Within r²SCAN+rVV10, Hf2 P2 Te4 Zr3 [No. 166] is found to have an E_f of -1.23 eV/atom. Within r²SCAN+U, Eu1 F8 Li1 U1 [No. 82] is found to have a DOS at EF of 0.93 per eV per atom.